Simulation summary

single S adatom on monolayer h-BN
functional: transition-state theory on rev-vdW-DF2 with r2SCAN+rVV10's prefactor
remark: the same calculation in r2SCAN+rVV10 missed its lab check on barriers; the search for paths was incomplete; assumes that the spin changes freely along the path
per-path rate constant for hopping in the lowest-barrier direction at 25 °C: 99 s⁻¹
per-path rate constant for hopping in the lowest-barrier direction at 100 °C: 21000 s⁻¹
per-path rate constant for hopping in the lowest-barrier direction at 250 °C: 9.8e+06 s⁻¹
per-path rate constant for hopping in the lowest-barrier direction at 400 °C: 3e+08 s⁻¹